Ge2TeS (Pm) by WC (remark: doubtful: it includes the strain energy of another functional's geometry) → mixing enthalpy with respect to R3m GeTe and R3m GeS 65.34 meV atom⁻¹